{"formula": "amorphous InGaZnO4", "case": "reaction Ga-O + CH3OH → Ga-OCH3 + H-O of one molecule with one Ga-O bond, at one 1.84 Å bond picked for a low transition state, with the attacked Ga bonded to 4 O, and the leaving O to 3 Ga at angles of 114° and 152° to the bond", "xc": "r²SCAN on r²SCAN+rVV10 geometries", "remark": "not checked against measurements; a learned potential made the glass; the search is unsure in glasses with a metal", "relative energy ΔE of the reactant complex (free gas + empty glass = 0) [eV]": 0.92}
{"formula": "amorphous In-Ga-Zn oxide (In:Ga:Zn = 1:1:4)", "case": "Zn atom (bonded to 4 O; to 5 O without the defect; 2.57 Å from the defect) at an O vacancy holding two H (charge 0; as two H on metals; the missing O was bonded to 1 In, 1 Ga and 2 Zn; nearest metals Ga at 1.8 Å, Zn at 2.1 Å, In at 2.4 Å, Zn at 2.6 Å and Ga at 3.3 Å)", "xc": "DFT (r2SCAN)", "remark": "not checked against measurements; a learned potential made the glass; with the core hole its sign may differ", "initial-state zinc 1s core-electron binding energy minus its mean value in the film without defects [eV]": 0.29, "initial-state Zn 1s core-level shift (CLS) from the same atom's binding energy in the pristine structure [eV]": 0.13}
{"formula": "initially bare ZrN(100), after replacing 9.5 N per nm² by 3 F each", "case": "removal of one surface atom as ZrF4(g), 0.84 nm² cell", "xc": "r²SCAN+rVV10", "remark": "not checked against measurements; a rebuilt layer, which a real surface needn't reach; an upper bound; its electronic state is in doubt", "ΔE_removal at the most favorable site found, with any ligands drawn from the surface [eV]": 2.80}
{"formula": "amorphous Ga-Zn-O with Ga:Zn = 5:1", "case": "Ga atom (bonded to 4 O; 2.70 Å from the defect) at an O vacancy holding one H (charge -1; as H on metal; the missing O was bonded to 3 Ga; nearest metals Ga at 1.8 Å, Ga at 1.8 Å, Ga at 1.9 Å, Zn at 3.6 Å and Ga at 3.6 Å)", "xc": "LAK on r²SCAN geometries", "remark": "such values missed their lab check; a learned potential made the glass; metals trap two of the electrons", "⁷¹Ga quadrupolar coupling constant C_Q [MHz]": 19.5}
{"formula": "GaN (gallium nitride)", "case": "Fe-on-Ga substitution next to a Li-on-Ga substitution, charge -2, Cs symmetry, local vibrational mode: the 2nd highest of 9, mostly of atoms other than the defect's Li", "xc": "PBEsol at r²SCAN's lattice", "remark": "may lie within the host's longitudinal optical band", "ν_harm [cm⁻¹]": 724}
{"formula": "rutile (titanium dioxide)", "case": "H at an interstitial site next to H at an interstitial site, charge 0, spin 1, about C1 symmetry, nucleus: Ti with 6 O at 1.99 to 2.04 Å, 7.49 Å from the atom with the most spin", "xc": "PBEsol on HSE06 geometries", "remark": "hardly checked against measurements for such a metal; the orbital term is left out, and may be large", "⁴⁷Ti anisotropic hyperfine coupling b (A∥ = a + 2b) [MHz]": 3.13}
{"formula": "gaseous CoCp(CO)(py)", "case": "name: carbonyl(cyclopentadienyl)(pyridine)cobalt", "xc": "B2GP-PLYP-D3(BJ)//ωB97X-D3(BJ)", "remark": "not checked against measurements; a ground state's spin is unsure; spin-contaminated", "vertical IE [eV]": 5.90, "IE_ad [eV]": 5.04, "EA (vertical) [eV]": -0.11, "adiabatic electron affinity (EA_a) [eV]": 0.31}
{"formula": "HfZrO4 (HZO)", "sg": "No. 7", "case": "La-on-Hf substitution next to a W-on-Hf substitution, polar orthorhombic phase, Hf and Zr in alternate (001) planes, charge -2, spin 3/2, about C1 symmetry, nucleus: Zr with 7 O at 2.08 to 2.22 Å, 3.43 Å from the atom with the most spin", "xc": "PBEsol on HSE06 geometries", "remark": "hardly checked against measurements for such a metal; the isotropic part lacks core polarization", "⁹¹Zr anisotropic hyperfine coupling constant b (A∥ = a + 2b) [MHz]": -0.35}
{"formula": "Ge-Ge scission by NH2O⁻(aq) (Ge model cluster: Ge(GeH3)3-GeH3)", "case": "3 additional explicit water molecules, 1 M etchant, direct pathway without adduct formation", "xc": "ωB97M-V/SMD//B3LYP-D4", "remark": "this method missed its lab check; the change with temperature is unreliable; ωB97M-V's barriers for Ge and SiGe are far above those from measured etch rates", "free energy of activation ΔG_act (80 °C, max. rise from reactants or any prior minimum) [kJ mol⁻¹]": 140.6, "log10 of the Eyring rate constant per bond (s⁻¹) at 80 °C and 1 M etchant": -7.9}
{"formula": "Si(111), with one Cl on each top Si atom", "case": "one impact of a neutral 50 eV Ar atom, incident along the normal, aimed at a point 0.1 Å from the highest Si atom, on a line that passes 0.10 Å from Cl 2.1 Å above the top and 0.10 Å from Si at the top, slab at 0 K", "xc": "r²SCAN+rVV10 on r²SCAN geometries", "remark": "not checked against measurements; the slab is thin for this impact; one trajectory, not a mean", "E(relaxed slab) + E(departed species at rest) − E(initial slab) − E(free projectile) [eV]": 7.19}
{"formula": "ZnSe (F-43m) with 6.25% of the Se atoms replaced by Cl (1.4×10²¹ cm⁻³)", "case": "periodically doped with neutral impurities, r2SCAN cell parameters from before doping, excluding SOC", "xc": "DFT (r2SCAN)", "remark": "not checked against measurements", "ΔE_V on doping (host-core aligned) [eV]": -0.131, "spectral weight P_Km(k) of the valence band edge state [%]": 93, "Cl contribution to the valence band maximum [%]": 1.2, "shift of the conduction band minimum on doping, referenced to the host atomic cores [eV]": -0.172, "spectral weight retained by the conduction band edge [%]": 98, "Cl contribution to the conduction band minimum [%]": 2.5}
{"formula": "V at the Mo(110)/α-quartz SiO2(0001) coincidence interface with O-terminated SiO2", "case": "most stable site, solute coverage 1 atom per 1.19 nm², 17:6 coincidence cell, 4.7° rotation, SiO2 strained -0.9% and -4.3%", "xc": "DFT (r2SCAN)", "remark": "an idealized interface, with no sites tried inside the SiO2; the partner has distorted", "d_min(V-O) at the V solute [Å]": 1.97, "d_min(V-Mo) at the V solute [Å]": 2.57, "d_min(V-Si) at the V solute [Å]": 2.70, "Bader charge of the V solute [e]": 0.96, "magnetic moment of the V solute (Hirshfeld) [μB]": 0.00, "V_Voronoi of the V solute [Å3]": 14.1}
{"formula": "O vacancy with added H near the interface of orthorhombic Hf0.5Zr0.5O2(100) on amorphous SiO2", "case": "within orthorhombic-phase Hf0.5Zr0.5O2 at a distance of 1.8 Å from interface 2", "xc": "hybrid DFT (HSE06)", "remark": "one site in one model; the passivant doesn't stay bonded at the defect; its depth differs with its charge; this method missed its lab check", "E_t − E_V (+3/+1, o-Hf0.5Zr0.5O2) [eV]": 3.06}
{"formula": "α-In2Se3-type monolayer of Al2SeTe2 (Te-Al-Se-Al-Te from the bottom)", "case": "fixed-lattice homogeneous switching", "xc": "DFT (LDA)", "remark": "not checked against measurements; the gap closes away from the polar form, so it's sensitive to the k-mesh", "ΔE_sw [meV per 5-atom cell]": 164.23}
{"formula": "monoclinic zirconia", "case": "C-on-O substitution, O site in a shell of 4 Zr, mean radius 2.21 Å, charge states +1 and 0 with net moments of 1 μB and 0 μB respectively, the +1 state being metastable", "xc": "DFT (r2SCAN)", "remark": "one charge is never the lowest (negative U); such barriers missed their lab check, and real ones can be far lower", "classical barrier for electron capture at charge state +1 (configuration-coordinate diagram) [eV]": 0.28, "electron capture barrier from Marcus theory (initial charge state +1) [eV]": 0.20}
{"formula": "Co (cobalt)", "sg": "No. 225", "case": "freestanding 1.1 nm (110) film, conduction along [001] at 300 K, 9 atomic planes thick", "xc": "DFT-PBEsol", "remark": "not checked against measurements; a lower magnetic state may have been missed", "G_ball/W [G₀/nm]": 19.9, "ballistic conductance normalised to cross-sectional area [×10¹⁵ S/m²]": 1.40, "ballistic conductance per area normalized to the bulk value": 0.803, "conductivity relative to bulk at the same constant relaxation time": 0.734, "majority-spin fraction of the ballistic conductance [%]": 34}
{"formula": "amorphous In2O3", "case": "In atom (neighbours O at 2.05, 2.11, 2.16 and 2.19 Å; H at 1.88 Å; nearest metal In at 3.25 Å; 1.88 Å from the defect) at interstitial H (charge -1; as H on metal; nearest metals In at 1.9 Å, In at 2.7 Å, In at 2.9 Å, In at 3.1 Å and In at 3.2 Å)", "xc": "LAK ΔSCF on r²SCAN geometries", "remark": "not checked against measurements; a learned potential made the glass; usually not the lowest form at this charge; without the cell's charged background, about 0.2 eV higher per unit of positive charge", "In 3d binding energy relative to the average for indium in the defect-free film [eV]": -0.48}
{"formula": "cubic diamond (carbon)", "case": "As at a substitutional site next to a C interstitial, charge +2, C1 but nearly Cs symmetry, further mode above the host's phonon bands: the highest of 2, largest on a C with 4 C as neighbours", "xc": "DFT (r2SCAN)", "ν_harm [cm⁻¹]": 1405}
{"formula": "Si0.75Ge0.25(110)/SiO2 heterostructure with the Si0.75Ge0.25 epitaxially strained to Si", "case": "Si atom (bonded to 4 O at 1.57 to 1.74 Å; 2.3 Å from the defect's centre; 2.3 Å into the amorphous SiO2 from the interface) at interstitial H (charge +1; 1.2 Å into the amorphous SiO2 from the interface) in a stack", "xc": "r²SCAN ΔSCF on HSE06 geometries", "remark": "atoms' shifts narrowly missed their lab check; one small model of the interface; the frozen core made Si's shifts 12% too large in test molecules; includes this model's interface dipole", "Si 2p binding energy shift referenced to the average in the interior of defect-free Si0.75Ge0.25 [eV]": 4.88}
{"formula": "InAl7N8", "sg": "No. 8", "case": "Mn-on-In substitution, atomically ordered alloy", "xc": "DFT (r2SCAN)", "Q_Bader(Mn), q = +2 [e]": 1.68, "Q_Bader(Mn), q = +1 [e]": 1.62, "Q_Bader(Mn), q = 0 [e]": 1.49, "Q_Bader(Mn), q = -1 [e]": 1.27}
{"formula": "h-boron nitride", "case": "Be-on-B substitution next to the N vacancy, at the measured lattice, charge -1, spin 1/2, about C2v symmetry, nucleus: Be with 2 N at 1.58 Å, part of the defect, 2.23 Å from the atom with the most spin", "xc": "DD-PBE0 on HSE06 geometries", "remark": "the sign means little, as η is near 1", "⁹Be nuclear quadrupolar coupling constant C_Q [MHz]": 1.78}
{"formula": "4H polytype of SiC (P6₃mc) in which nitrogen occupies 0.781% of the silicon sites (3.8×10²⁰ dopants per cm³)", "case": "periodically repeated neutral dopants, k site coordinated by 4 C, r2SCAN lattice constants of the pristine host, site symmetry m, no SOC", "xc": "TASK on r²SCAN geometries", "remark": "not checked against measurements; another form is close in energy, and other methods may prefer it", "ΔE_V on doping (host-core aligned) [eV]": -0.005, "spectral weight P_Km(k) of the valence band edge state [%]": 85, "N contribution to the valence band maximum [%]": 0.7, "valence band edge spin splitting (minority minus majority) [eV]": -0.057, "shift of the conduction band minimum on doping, referenced to the host atomic cores [eV]": 0.001, "spectral weight retained by the conduction band edge [%]": 92}
{"formula": "tetragonal rutile tin dioxide", "case": "In-on-Sn substitution next to H at an interstitial site, charge +1, spin 1/2, about C1 symmetry, nucleus: Sn with 6 O at 2.05 to 2.08 Å, 4.8 Å from the atom with the most spin", "xc": "PBEsol on HSE06 geometries", "remark": "the isotropic part lacks core polarization", "¹¹⁹Sn isotropic hyperfine parameter [MHz]": 22.6, "axial component b of the tin-119 hyperfine tensor (A∥ = A_iso + 2b) [MHz]": -0.14}
{"formula": "monoclinic hafnium oxide", "sg": "No. 14", "case": "C-on-O substitution next to a Nb-on-Hf substitution, charge 0, spin 1/2, on the O site with 4 Hf at a mean 2.20 Å, about C1 symmetry, nucleus: Hf with 6 O at 2.03 to 2.25 Å and 1 C at 2.37 Å, 2.37 Å from the atom with the most spin", "xc": "hybrid DFT (HSE06)", "remark": "hardly checked against measurements for such a metal; this charge is never the stable one; the isotropic part lacks core polarization", "A_iso(¹⁷⁷Hf) [MHz]": 73.6, "¹⁷⁷Hf anisotropic hyperfine parameter b (A∥ = a + 2b) [MHz]": 11.9}